Calculated properties

hybrid DFT (HSE06) gives SnCuSb(11-20) surface (P3m1) (t_film = 8.1 Å) an electron work function of 4.41 eV.

AM05 gives O substituting for N (site 2 of 3) in Ti2W3N5 (P-6m2) (1 in 20) a density of states within about 0.4 eV of the Fermi energy of 0.348 states/eV per atom.

r2SCAN+rVV10 gives the (001) surface of WRu2 (I41/amd) (17.6 Å film) (remark: doubtful: it includes the strain energy of another functional's geometry) a surface formation energy of 3.80 J m⁻².

BEEF-vdW predicts that Ni7Si3(100) surface (C2/m) (t_film = 17.9 Å) has an electron work function of 4.95 eV.

PET-OMat-S (machine-learned potential) gives the neutral O vacancy (VO) in B1 zinc(II) oxide (32-atom host supercell, Zn-rich regime) a defect formation enthalpy ΔH_f of 1.45 eV.

r2SCAN+D3(BJ) gives Cd2MgCl6 (C2/m) a hole effective mass m_h* harmonically averaged over directions of 1.694 mₑ.

DFT (r2SCAN) gives AgYLaMg (P4mm) a lattice parameter a of 3.802 Å, a lattice parameter c of 7.570 Å, a calculated density of 5.463 g/cm3, an average nearest-neighbour interatomic distance of 3.219 Å and a minimum interatomic distance of 3.125 Å.

hybrid DFT (HSE06) gives a neutral Cu-on-Ir antisite in Ba2IrCu (R3m) (28-atom cell) a density of states within about 0.4 eV of the Fermi energy of 0.481 states/eV per atom.

DFT (PBEsol) gives the neutral Na vacancy (VNa) (site 2 of 3) in WNa3O3F3 (R3) (periodic cell with 30 atoms) a net magnetic moment of the simulation cell (spin only) of 0.954 Bohr magnetons and a highest spin moment of any atom of 0.152 Bohr magnetons.

SevenNet-l3i5 (machine-learned potential) gives Ti2Zr3Mg(110) surface (P4/mmm) (t_film = 6.4 Å) a surface formation energy of 1.03 J m⁻².

r2SCAN+rVV10 predicts that substitutional Al on the Pb site (AlPb) (site 2 of 3) in HgSn2Pb3Te6 (Pm) (1 out of 6) has an energy of substitution of 0.39 eV.

DFT (r2SCAN) gives ZnPtTi4 (P4/mmm) a density of states within about 0.2 eV of the Fermi energy of 0.651 states/eV per atom.

r2SCAN-L gives AgAu2Mg2 (P4/mbm) (remark: doubtful: it includes the strain energy of another functional's geometry) an E_f of -0.38 eV per atom.

DFT (PBEsol) predicts that the neutral Hf vacancy (VHf) in AlPtFeHf (F-43m) (periodic cell with 32 atoms) has a density of states within about 0.4 eV of the Fermi energy of 0.625 states/eV per atom, a near-E_F spin polarization of -13.37 %, a net magnetic moment of the simulation cell (spin only) of 11.14 Bohr magnetons and a highest spin moment of any atom of 2.225 Bohr magnetons.

DFT (r2SCAN) predicts that the neutral In vacancy (VIn) in InAgZr2 (I4/mmm) (periodic cell with 32 atoms) has a mean radial displacement of the defect's first coordination shell (positive outward) of -0.019 Å and a max. displacement of host atoms of 0.094 Å.

DFT (r2SCAN) gives substitutional Si on the Al site (SiAl) (site 2 of 3) in Al3Ga5Sb8 (Cm) (1 out of 6) (remark: doubtful) an energy of substitution of 1.58 eV.